[HSE06 on r²SCAN geometries] amorphous In-Ga-Zn oxide (In:Ga:Zn = 2:1:1), O atom (bonded to 2 In and 1 Zn; 3.08 Å from the defect) at an O vacancy (charge +2; the missing O was bonded to 2 Ga and 1 Zn; nearest metals Ga at 1.8 Å, Zn at 1.9 Å, Ga at 2.7 Å, Ga at 2.7 Å and Ga at 3.4 Å) (remark: such values missed their lab check; a learned potential made the glass): NQCC C_Q for ¹⁷O = 4.88 MHz
[r²SCAN] In-Ga-Zn oxide (amorphous, 2:3:1 metal atomic ratio), O atom (bonded to 3 In; 2.62 Å from the defect) at an O vacancy with one H 3.4 Å away (charge -1; as H on metal; the missing O was bonded to 2 In, 1 Ga and 1 Zn; the metals nearest to the vacant site are In at 1.5 Å, In at 1.8 Å, In at 2.6 Å, In at 2.8 Å and Ga at 3.4 Å) (remark: such values missed their lab check; a learned potential made the glass; metals trap two of the electrons, and in HSE06 such forms are almost never as stable as charge +1): NQCC C_Q for ¹⁷O = 5.54 MHz, electric field gradient asymmetry parameter = 0.59
[LAK on r²SCAN geometries] amorphous In-Zn mixed oxide with a molar In-to-Zn ratio of 1:3, O atom (bonded to 4 Zn; to 3 Zn without the defect; 2.83 Å from the defect) at two interstitial H from a split H2 (charge 0; as one H on metal and a hydroxyl; the metals nearest to either H are Zn at 1.6 Å, Zn at 2.3 Å, Zn at 2.4 Å, Zn at 2.4 Å and Zn at 2.6 Å) (remark: such values missed their lab check; a learned potential made the glass): NQCC C_Q for ¹⁷O = 2.84 MHz
[r²SCAN] In-Ga-Zn oxide (amorphous, 1:2:1 metal atomic ratio), O atom (bonded to 1 In and 2 Ga at 1.82 to 2.28 Å), defect-free, melt-quenched sample 6 (remark: such values missed their lab check; a learned potential made the glass): NQCC C_Q for ¹⁷O = 4.33 MHz, electric field gradient asymmetry parameter = 0.72
[HSE06 on r²SCAN geometries] amorphous Ga-Zn mixed oxide with a molar Ga-to-Zn ratio of 1:5, O atom (bonded to 4 Zn; 3.12 Å from the defect) at an O vacancy holding two H (charge 0; as two H on metals; the missing O was bonded to 4 Zn; nearest metals Zn at 2.0 Å, Zn at 2.1 Å, Zn at 2.4 Å, Zn at 2.8 Å and Zn at 2.9 Å) (remark: such values missed their lab check; a learned potential made the glass; includes a lasting rearrangement of the glass): NQCC C_Q for ¹⁷O = -2.62 MHz
[LAK on r²SCAN geometries] In-Ga-Zn oxide (amorphous, 4:1:1 metal atomic ratio), O atom (bonded to 3 In; 3.35 Å from the defect) at an O vacancy with one H 4.1 Å away (charge -1; as H on metal; the missing O was bonded to 3 In and 1 Ga; the metals nearest to the vacant site are In at 1.6 Å, In at 1.7 Å, In at 2.5 Å, In at 3.3 Å and In at 3.4 Å) (remark: such values missed their lab check; a learned potential made the glass; it may ionize in a larger cell; metals trap two of the electrons, and in HSE06 such forms are almost never as stable as charge +1): NQCC C_Q for ¹⁷O = 4.76 MHz
[LAK on r²SCAN geometries] a-Ga2O3, O atom (bonded to 3 Ga; 2.86 Å from the defect) at an O vacancy holding one H (charge +1; as H on metal; the missing O was bonded to 3 Ga; nearest metals Ga at 1.6 Å, Ga at 2.8 Å, Ga at 3.0 Å, Ga at 3.1 Å and Ga at 3.3 Å) (remark: such values missed their lab check; a learned potential made the glass): NQCC C_Q for ¹⁷O = 4.51 MHz
[r²SCAN] In-Ga-Zn oxide (amorphous, 2:1:2 metal atomic ratio), O atom (bonded to 1 Ga and 3 Zn at 1.91 to 2.08 Å), defect-free, melt-quenched sample 7 (remark: such values missed their lab check; a learned potential made the glass): NQCC C_Q for ¹⁷O = -2.47 MHz, electric field gradient asymmetry parameter = 0.77
[HSE06 on r²SCAN geometries] amorphous Ga-Zn mixed oxide with a molar Ga-to-Zn ratio of 5:1, O atom (bonded to 2 Ga and 1 Zn at 1.82 to 2.05 Å), defect-free, melt-quenched sample 8 (remark: such values missed their lab check; a learned potential made the glass; the sign means little, as η is near 1): NQCC C_Q for ¹⁷O = -5.07 MHz
[r²SCAN] In-Ga-Zn oxide (amorphous, 1:1:4 metal atomic ratio), O atom (neighbours Ga at 1.84 Å (which has 4 O), Ga at 1.92 Å (3 O), Zn at 1.98 Å (5 O); 2.86 Å from the defect) at an O vacancy holding one H (charge -1; as H on metal; the missing O was bonded to 1 Ga and 2 Zn; nearest metals Ga at 1.6 Å, Zn at 1.7 Å, Zn at 2.3 Å, Zn at 3.1 Å and Zn at 3.2 Å) (remark: such values missed their lab check; a learned potential made the glass; metals trap two of the electrons, and in HSE06 such forms are almost never as stable as charge +1): NQCC C_Q for ¹⁷O = 4.71 MHz, electric field gradient asymmetry parameter = 0.75
[r²SCAN] amorphous In-Zn mixed oxide with a molar In-to-Zn ratio of 2:1, O atom (bonded to 4 In at 2.10 to 2.28 Å), defect-free, melt-quenched sample 6 (remark: such values missed their lab check; a learned potential made the glass): NQCC C_Q for ¹⁷O = -1.11 MHz, electric field gradient asymmetry parameter = 0.46
[r²SCAN] In-Ga-Zn oxide (amorphous, 5:1:3 metal atomic ratio), O atom (bonded to 1 In and 3 Zn at 2.01 to 2.10 Å), defect-free, melt-quenched sample 6 (remark: such values missed their lab check; a learned potential made the glass): NQCC C_Q for ¹⁷O = 3.79 MHz, electric field gradient asymmetry parameter = 0.65
[LAK on r²SCAN geometries] amorphous In-Ga mixed oxide with a molar In-to-Ga ratio of 1:1, O atom (bonded to 2 In and 1 Ga; 1.60 Å from the defect) at interstitial H (charge +1; as a hydroxyl; nearest metals Ga at 2.3 Å, Ga at 2.5 Å, In at 2.7 Å, In at 2.8 Å and Ga at 3.3 Å) (remark: such values missed their lab check; a learned potential made the glass; includes a lasting rearrangement of the glass): NQCC C_Q for ¹⁷O = 2.74 MHz
[HSE06 on r²SCAN geometries] In-Ga-Zn oxide (amorphous, 3:2:1 metal atomic ratio), O atom (bonded to 2 In and 2 Ga; 3.88 Å from the defect) at interstitial H (charge +1; as a hydroxyl; nearest metals Ga at 2.4 Å, In at 2.5 Å, In at 2.8 Å, In at 2.9 Å and In at 3.0 Å) (remark: such values missed their lab check; a learned potential made the glass): NQCC C_Q for ¹⁷O = 1.96 MHz
[r²SCAN] amorphous In-Ga mixed oxide with a molar In-to-Ga ratio of 2:1, O atom (bonded to 2 In and 1 Ga; 3.77 Å from the defect) at interstitial H (charge -1; as a hydroxyl; nearest metals Ga at 2.5 Å, In at 2.5 Å, In at 2.9 Å, In at 2.9 Å and Ga at 2.9 Å) (remark: such values missed their lab check; a learned potential made the glass; metals trap two of the electrons, and in HSE06 such forms are almost never as stable as charge +1; includes a lasting rearrangement of the glass): NQCC C_Q for ¹⁷O = 5.07 MHz, electric field gradient asymmetry parameter = 0.47
[r²SCAN] In-Ga-Zn oxide (amorphous, 3:1:1 metal atomic ratio), O atom (bonded to 3 In; 2.97 Å from the defect) at an O vacancy holding one H (charge +1; as H on metal; the missing O was bonded to 1 In and 2 Ga; nearest metals Ga at 1.9 Å, Ga at 2.2 Å, In at 2.8 Å, In at 3.4 Å and In at 3.5 Å) (remark: such values missed their lab check; a learned potential made the glass): NQCC C_Q for ¹⁷O = 4.46 MHz, electric field gradient asymmetry parameter = 0.29